Simulation summary

| crystal | symmetry | method | average distance from Si to its 5 nearest neighbors [Å] | average distance from Ge to its 5 nearest neighbors [Å] |
|---|---|---|---|---|
| Au2Ge3Mg2SiSr2 | C2 | r²SCAN | 2.582 | 2.664 |